Computed values

| compound | space group | case | functional | remark | result |
|---|---|---|---|---|---|
| monoclinic InAl2B3N6 | Cm | - | PBEsol | - | crystal density 4.522 g/cc; mean nearest-neighbor separation 1.673 Å; cell length a 11.06 Å; b-axis length 2.871 Å; lattice parameter c 6.824 Å; lattice parameter β (conventional cell) 104.7 deg |
| triclinic K2Li8TaNbO10 | P1 | - | HSE06 | doubtful: it includes the strain energy of another functional's geometry | energy relative to the composition-weighted average of KLi4NbO5 and KLi4TaO5 in their P-1 forms -0.134 meV/atom |
| trigonal SnGe2SeTe2 | P3m1 | - | PBE | - | elastic stiffness constant C13 19.17 GPa; elastic stiffness constant C33 34.57 GPa; elastic stiffness constant C44 24.71 GPa; VRH Poisson's ratio 0.221; vL (polycrystal) 3.240 km/s; vt (polycrystal) 1.940 km/s |
| SnPb2SiO8 | P2 | - | PBEsol | - | cell volume per atom 11.7 Å³/atom |
| hexagonal TiB2 | - | (11-20) surface, 9.1 Å film | PBEsol | - | surface energy 4.43 J m-2 |
| Y2GaInN4 | R-3m | neutral Y interstitial, 32-atom cell | r2SCAN+D3(BJ) | - | theoretical largest gap near EF 0.744 eV; theoretical occupied-unoccupied gap 0.000 eV |
| orthorhombic AlNbO4 | Cmmm | (100) surface, 9.5 Å film | HSE06 | - | EA 6.62 eV |
| orthorhombic TiNbGe4 | Amm2 | neutral C interstitial, 30-atom cell, from the pure elements | PET-OMat-S (machine-learned potential) | - | formation energy 2.73 eV |
| monoclinic Y4Hf2TiSnO14 | C2/m | - | PBEsol | - | average electron effective mass 1.38 m0 |
| trigonal ZnSiP2 | P3m1 | (11-20) surface, 9.5 Å film | PBE | - | surface energy 0.45 J m-2 |
| orthorhombic NbW3Se8 | Pmm2 | neutral Se monovacancy (site 4 of 4), 24-atom cell | r2SCAN+rVV10 | - | avg. 1NN radial relaxation around the defect (+ outward, − inward) -0.188 Å; maximum host-atom displacement 0.256 Å |
| hexagonal RhCo | P-6m2 | (11-20) surface, 4.0 Å film | PBE | - | workfunction 4.49 eV |